crystal	symmetry	functional	remark	result
Na3Sc(BO3)2	P-3, No. 147	HSE06	-	computed band gap 5.35 eV
thallium(I) perrhenate (TlReO4)	P213, No. 198	r2SCAN	without LO-TO splitting	top optical phonon 998 cm-1
ordered InSe0.5S0.5	C2, No. 5	r2SCAN+rVV10	-	mean electron mass 0.25 m_e
LiCa2AlH2	P-4m2, No. 115	r2SCAN	-	net moment 0.00 μB/atom
Y3PaC2H4	P-3m1, No. 164	r2SCAN	-	density 6.39 g/cm³; energy above competing phases -17 meV/atom; cohesive energy 5.06 eV/atom; states at Fermi level 0.27 per eV per atom
Tb4N2Se3	C2/m, No. 12	r2SCAN+rVV10	-	energy of formation -2.15 eV/atom
Cu2AlRhO4	C2/m, No. 12	r2SCAN	-	net moment 0.00 μB/atom
LiBaLuF6	P312, No. 149	r2SCAN	-	static permittivity 9.6